Experiment gives the (110) surface of GaP (F-43m) an electron affinity of 3.45 eV (single crystal, (110) face, cleaved surface, approximate preliminary value, photoemission). We ran rSCAN on cubic GaP(1 1 0) surface (3.9 Å film) and found that its electron affinity is 3.8 eV.
We ran HSE06@PBE on the (100) surface of SnSi3 (P2/m) (22.8 Å film, hydrogen-capped) and found that its electron affinity is 3.7 eV.
Experimentally, In2O3 (Ia-3) has an electron affinity of 4.5 eV. When the (0001) surface of corundum-type In2O3 (R-3c) (7.2 Å film) is calculated with DFT-LDA, the electron affinity is 5.2 eV.
We ran r²SCAN on a (110) thin film of AlAs (about 12 Å thick, with N for the outermost As) and found that its electron affinity is 4.5 eV.
When zinc-blende ScN(1 1 0) surface (10.3 Å film) is calculated with r²SCAN, the electron affinity is 1.8 eV.
When Li4NH(1 1 0) surface (I4_1/a) (3.4 Å film) is calculated with HSE06@PBE, the electron affinity is 1.3 eV.
When a two-dimensional structure of TiS2 (P-3m1) (1 layer) is calculated with r²SCAN, the electron affinity is 5.8 eV.
We ran PBE+D3(BJ) on a two-dimensional structure of ZrAsBr (P3m1) (1 layer) (remark: doubtful) and found that its electron affinity is 3.6 eV.
Experimentally, InN (P63mc) has an electron affinity of 5.8 eV (approximate). We ran DFT-LDA on wurtzite InN(10-10) surface (9.1 Å film) and found that its electron affinity is 5.1 eV.
We ran PW91 on the (10-10) surface of wurtzite SnC (P63mc) (9.2 Å film, hydrogen-capped) and found that its electron affinity is 2.3 eV.
We ran DFT-LDA on a two-dimensional structure of Si6As5P (remark: doubtful) and found that its electron affinity is 4.2 eV.
We ran GGA-PBEsol on ZnCd2Hg3S3Te3(0 1 0) surface (Cm) (13.0 Å film) and found that its electron affinity is 4.8 eV.
We ran r²SCAN on the (10-10) surface of hexagonal diamond Sn (P63/mmc) (4.0 Å film, hydrogen-capped) and found that its electron affinity is 3.6 eV.
We ran r²SCAN on GeC5Si2(0 1 0) surface (Cm) (6.0 Å film) and found that its electron affinity is 4.7 eV.
We ran GGA-PBE on hexagonal Na3P(0001) surface (P6_3/mmc) (8.8 Å film) and found that its electron affinity is 2.2 eV.
We ran PBEsol+D3(BJ) on a sheet of Sb2SeTe2 (R3m) (1 layer) (remark: doubtful) and found that its electron affinity is 4.1 eV.
When B1 LiCl(1 1 0) surface (12.6 Å film) is calculated with GGA-PBEsol, the electron affinity is 1.5 eV.
We ran GGA-PBE on the (110) surface of 3C-SiC (F-43m) (12.4 Å film, hydrogen-capped) and found that its electron affinity is 3.2 eV.
When the (010) surface of In3Al2As4Sb (Cm) (8.5 Å film) is calculated with GGA-PBEsol, the electron affinity is 4.1 eV.
We ran GGA-PBE on La2FeAlO6(11-20) surface (R-3) (11.1 Å film) (remark: not the ground state) and found that its electron affinity is 4.5 eV.
When a sheet of Pd3P2S8 (P-3m1) (3 layers) is calculated with r²SCAN, the electron affinity is 4.8 eV.
We ran revPBE on Zn2SO(1 1 0) surface (P4/mmm) (4.7 Å film) and found that its electron affinity is 4.0 eV.
We ran GGA-PBEsol on MgV2O6(0 1 0) surface (C2/m) (6.9 Å film) and found that its electron affinity is 4.8 eV.
We ran DFT-LDA on a sheet of 3R-MoSSe (R3m) (2 layers) (remark: doubtful) and found that its electron affinity is 3.7 eV.